Simulation summary

Task: estimate the PBEsol on r2SCAN geometries result for an N vacancy (in the electrode's outer plane; nearest its centre are Ti at 2.2 Å, Ti at 2.2 Å and Ti at 2.2 Å) in a stack of TiN(001)–monoclinic HfO2(010)–TiN(001) sandwich structure (remark: atoms' shifts narrowly missed their lab check; one small model of the interface; the stack has a lower, rebuilt form).
Answer: initial-state defect-induced N 1s BE shift (mean of 3 atoms, 3.0 Å from the defect's centre, 3rd highest of 3 sorts there) 0.03 eV, initial-state contribution to the defect-induced N 1s binding-energy shift ΔEB of an individual atom 3.0 Å from the defect center (algebraically 2nd highest of 3 distinct shifts at that distance) 0.07 eV, defect-induced chemical shift of the nitrogen 1s binding energy (initial state, one atom, highest value among 3 environments at 3.0 Å from the defect centre) 0.15 eV, change in initial-state N 1s binding energy caused by the defect at one atom 3.1 Å from its centre 0.03 eV, change in initial-state O 1s binding energy caused by the defect at one atom 3.1 Å from its centre 0.11 eV and mean initial-state O 1s core-level shift (CLS) in binding energy due to the defect for 2 atoms at 3.2 Å from its centre 0.07 eV

Q: What does PBEsol on HSE06 geometries give for an N dangling bond (backed by two Si and one Ga) (charge -1; 1.3 Å into the amorphous Si3N4 from the interface at the metal face (0001) of Al0.25Ga0.75N; nearest its centre are N at 0.0 Å, Si at 1.7 Å and Si at 1.8 Å) in a stack of Al0.25Ga0.75N capped with Si3N4 on its polar surfaces (remark: atoms' shifts narrowly missed their lab check; one small model of the interface)?
A: The change in initial-state N 1s binding energy caused by the defect at one atom 0.0 Å from its centre is -1.72 eV, the change in initial-state Si 2p binding energy caused by the defect at one atom 1.7 Å from its centre is -0.73 eV, the change in initial-state Si 2p binding energy caused by the defect at one atom 1.8 Å from its centre is -0.86 eV, the change in initial-state Ga 2p binding energy caused by the defect at one atom 2.0 Å from its centre is -0.74 eV, the change in initial-state N 1s binding energy caused by the defect at one atom 2.6 Å from its centre is -0.60 eV and the defect-induced initial-state N 1s binding-energy shift averaged over 2 atoms 2.9 Å from the defect center (lower-valued of 2 site types at that distance) is -0.54 eV.